First-principles data

ZnPt3O6 (space group Cmmm)
functional: r2SCAN+U
formation energy: -0.94 eV per atom

Ba5In4Te4S7 (space group Imm2)
functional: r2SCAN+rVV10
formation energy: -1.57 eV per atom

Sc3VO (space group P4/mmm)
functional: r²SCAN
width of the hyperbolic range of photon energy: 0.00 eV
chroma C*: 2
lightness L*: 74
redness a*: 2
yellowness b*: 2
least plasma energy over polarisations: 1.32 eV

ZnInAsTe (space group Pmn2_1)
functional: r2SCAN+rVV10
density: 5.65 g/cm³
energy above competing phases: 8 meV/atom
cohesive energy: 2.91 eV/atom

C2F4 (space group P21/c)
functional: HSE06
computed band gap: 6.42 eV

gamma-dicalcium germanate
functional: HSE06
computed least direct gap: 5.54 eV

Zr3Si2 (space group P4/mbm), (201) surface
functional: r²SCAN
work function: 3.94 eV

InSb4Te7 (space group P-3m1)
functional: r2SCAN+rVV10
formation energy: -0.17 eV per atom